Within HSE, a tin substitutional on antimony (Sn_Sb) in O₅SbV [C2/c, No. 15] (substituted fraction x = 1/4) (remark: doubtful: it includes the strain energy of another functional's geometry) is found to have a ΔE_sub of 1.80 eV.
A cadmium substitutional on zinc (Cd_Zn) in HfPdZn₄ [P6/mmm, No. 191] (substituted fraction x = 1/24) was studied in r²SCAN+D3(BJ)+SOC (remark: doubtful: it includes the strain energy of another functional's geometry), where its ΔE_sub equals 0.63 eV.
A neutral Sb interstitial in HfMoSb4 [Cm] (48-atom cell) was studied in r²SCAN, where its maximum change in position of a host atom equals 2.579 angstrom.
A niobium substitutional on tin (Nb_Sn) in Sb₂SnTe₄ [R3̄m, No. 166] (substituted fraction x = 1/4) was studied in rVV10 (remark: doubtful: the moment doesn't fit the electron count, so bands are partly filled on this k-mesh), where its total spin moment per cell equals 2.852 μ_B and its maximum local spin moment equals 1.860 μ_B.
Within DFT-LDA, Ge₂Ru₃Ta [P4/mmm, No. 123] is found to have a density of electronic states g(E) within roughly 0.2 eV on either side of the Fermi level of 0.571 states/eV per atom.
Ge₂Ti₂V (100) [P4/mbm, No. 127] (13.1 Å slab) was studied in BEEF-vdW, where its net spin moment equals 0.21 Bohr magnetons per atom.
Mg₂S₄TeZn₃ (112̄0) [R3m, No. 160] (3.9 Å slab) was studied in HSE12+SOC, where its calculated band gap equals 3.64 eV.
Neutral molybdenum on the tellurium site (Mo_Te) (site 2 of 4) in MoTe₈TiW₂ [P6̄m2, No. 187] (36 atoms per supercell) was studied in r²SCAN+rVV10, where its density of electronic states g(E) within roughly 0.4 eV on either side of the Fermi level equals 0.288 states/eV per atom.
Cu₂La₃Ni₇ (100) [C2/m, No. 12] (8.2 Å slab) was studied in GGA-PBEsol, where its surface energy equals 1.51 J/m².
CuIr₂Sc₃ (100) [Cmmm, No. 65] (4.6 Å slab) was studied in r²SCAN, where its calculated band gap equals 0.00 eV.
A silver substitutional on cadmium (Ag_Cd) in cadmium germanium nitride (CdGeN₂) [I4̄2d, No. 122] (6.25% Ag doping) was studied in HSE (remark: doubtful), where its calculated largest energy gap near the Fermi level equals 1.200 eV.
Within vdW-DF3-opt2, a neutral Zr vacancy in ZrV4Mo [F-43m] (24-atom cell, from the pure elements) (remark: doubtful: it includes the strain energy of another functional's geometry) is found to have an E_f of 5.30 eV.
CoO₂Pt [R3̄m, No. 166] was studied in N12, where its density of electronic states g(E) within roughly 0.4 eV on either side of the Fermi level equals 0.290 states/eV per atom.
A chromium substitutional on zirconium (Cr_Zr) in cubic perovskite BZO (12.5% Cr doping) was studied in HSE (remark: doubtful), where its calculated largest energy gap near the Fermi level equals 2.069 eV. When undoped BaZrO3 (cubic perovskite, Pm-3m) is measured, the band gap is 5.3 eV.
NiPt₄ (110) [I4/m, No. 87] (4.3 Å slab) was studied in GGA-PBEsol, where its density of electronic states g(E) within roughly 0.2 eV on either side of the Fermi level equals 2.004 states/eV per atom and its maximum local spin moment equals 0.000 μ_B.
Within SCAN+rVV10, a (112̄0)-oriented slab of Ni₂Pt₇ (roughly 7 Å in thickness, corresponding to a {211} face of the cubic parent) (remark: doubtful) is found to have an E_vac − E_F of 5.60 eV.